At the r²SCAN level, a pair made of a N vacancy defect and an Al vacancy defect (Vac_N–Vac_Al) in 2H-AlN (charge 0) (remark: such values missed their lab check, which had only other elements) shows an initial-state Al 2p core-level shift (CLS) in binding energy vs. pristine bulk, mean over 2 atoms 2.7 Å from the defect centre of 1.06 eV, an initial-state Al 2p core-level binding energy shift relative to the pristine crystal for an atom 2.9 Å from the defect center of -0.39 eV, an initial-state Al 2p core-level binding energy shift relative to the pristine crystal for an atom 3.0 Å from the defect center of 0.72 eV, an initial-state Al 2p core-level shift (CLS) in binding energy vs. pristine bulk, mean over 2 atoms 3.2 Å from the defect centre of -0.65 eV, an initial-state Al 2p core-level shift (CLS) in binding energy vs. pristine bulk, mean over 2 atoms 3.6 Å from the defect centre of -0.65 eV and an initial-state Al 2p core-level shift (CLS) in binding energy vs. pristine bulk, mean over 2 atoms 3.9 Å from the defect centre of -0.76 eV.
At the r²SCAN level, Zn on Al's site in alpha-Al2O3 (R-3c) (charge -1) (remark: such values missed their lab check, which had only other elements) shows an initial-state Al 2p core-level binding energy shift relative to the pristine crystal for an atom 2.7 Å from the defect center of -0.63 eV, an initial-state Al 2p core-level shift (CLS) in binding energy vs. pristine bulk, mean over 3 atoms 2.8 Å from the defect centre of -0.48 eV, an initial-state Al 2p core-level shift (CLS) in binding energy vs. pristine bulk, mean over 3 atoms 3.2 Å from the defect centre of -0.43 eV and an initial-state Al 2p core-level binding energy shift relative to the pristine crystal for an atom 3.6 Å from the defect center of -0.49 eV.